DFT results

compound & system & theory & remark & adsorption energy of the reactant in the initial state, negative when bound [eV] & reaction energy from the separated reactants to the product [eV] \\
\hline
Si(111), with one H on each top Si atom & etch step Cl2(g) → Cl (on a further Si) + Cl (on a further Si), with the surface's Si-Si and Si-Si parted, and Si-H formed (the first reaction of Cl2 near the Si-Si back bond of (*Si)2SiCl2; once the site has reacted with 1 HCl), 1.15 nm² cell & RPBE//r2SCAN+rVV10 & not checked against measurements & 0.21 & -0.25 \\